First-principles data

| crystal | space group | theory | result |
|---|---|---|---|
| La2IrO6 | P21/c, #14 | r2SCAN | mean Bader charge (La) 2.22 e; mean Bader charge (Ir) 2.20 e; mean Bader charge (O) -1.11 e |
| MnHfF6 | Fm-3m | r2SCAN+U | mean Bader charge (Mn) 1.71 e; mean Bader charge (Hf) 2.94 e; mean Bader charge (F) -0.77 e |